[PBE0-D3(BJ)/SMD//B3LYP-D4] the aqueous cleavage of the Si-H bond of SiH-H on an edge of a ten-atom cage cut from silicon and capped with H, as on a (100) face (a cluster model of silicon) by water (helped by H3PO4), 3 further explicit waters, etchant at 1 mol/L, direct path with no adduct (remark: this method missed its lab check): relative Gibbs energy of the pre-reactive complex (25 °C, separated reactants as zero) = 22.3 kJ mol⁻¹, relative Gibbs free energy of the TS for Si–O formation, Si–H cleavage and 4 H transfers at 25 °C (separated reactants = 0) = 131.6 kJ mol⁻¹, Gibbs free energy change from the separated reactants to the product complex at 25 °C = -13.0 kJ mol⁻¹
[r2SCAN+rVV10] O vacancy near the interface of SiO2 on a Si0.75Ge0.25(110) layer strained to the Si lattice, 0.1 Å into the Si0.75Ge0.25 from interface 1, total charge 0, reaction: Si-Si + H2 → Si-H + H-Si (remark: one path at one site in one model; not checked against measurements): forward energy barrier = 2.21 eV, energy of the transition state relative to the final state = 2.41 eV, ΔE = E_final − E_initial = -0.19 eV